Simulation summary

Crystal	System	Theory	Remark	Result
amorphous oxide of In and Ga in the atomic ratio 3:1	O atom (bonded to 3 In and 1 Ga at 1.87 to 2.38 Å), defect-free, melt-quenched sample 5	r2SCAN	such values missed their lab check; a learned potential made the glass	¹⁷O NMR quadrupolar coupling parameter C_Q 2.55 MHz; quadrupolar asymmetry parameter ηQ 0.82
an O vacancy with added N near the interface of amorphous Al2O3 on bixbyite In2O3(001)	2.4 Å into the bixbyite In2O3 from interface 1	HISS	one site in one model; the defect moves or rebonds away from this site; includes a wider rearrangement of the stack; an unsure charge correction; the same calculation in HSE06 missed its lab check	+4/0 ionization level above the VBM of bixbyite In2O3 2.41 eV
Al–Cl bond cleavage (Al(CH3CH(CH2)CH3)2Cl* → Al(CH3CH(CH2)CH3)2* + Cl*) on the Al/Ru termination of RuAl(110)	-	optB88-vdW//rev-vdW-DF2	the same calculation in rev-vdW-DF2 missed its lab check	reaction barrier measured from the adsorbed reactant 0.36 eV; transition-state energy referenced to the vapor-phase reactant -2.23 eV
neutral aqueous hydrolysis of Al(OH)2(H2O)–AsH2 (a cluster mimicking AlAs) at the Al–As bond	3 further explicit waters, in pure water, an alternative to the lowest path found, hydrolysis	r2SCAN-D4/SMD//B3LYP-D4	this method missed its lab check; the metal has fewer neighbors than in many solids, so may react far more easily than its film; the metal may hold too few waters; ωB97M-V's barriers on metals are below measured ones	activation free energy at 25 °C (largest rise from the reactants or any earlier minimum) 41.4 kJ mol⁻¹